Q: What does optB88-vdW on rev-vdW-DF2 geometries give for an ordered monolayer of the phosphonic acid C12H27O3P (R-PO(OH)2 → RPO3* + H2, R = dodecyl) on bare Cu(100) substrate (3.94 molecules per nm², 1 per cell) (remark: not checked against measurements)?
A: The reaction energy per molecule relative to the uncoated surface and gas-phase molecules (negative = favorable) is -2.73 eV.